DFT results

At the DD-RSH-CAM level, substitutional germanium on the arsenic site (Ge$_{\mathrm{As}}$) in alpha-As$_{2}$Se$_{3}$ (at (0.37, 0.2, 0.76) on a 4e lattice site) (remark: further charges may be stable) shows a transition level above valence band (+1/-1) of 0.99 eV and a transition level below conduction band (+1/-1) of 1.26 eV.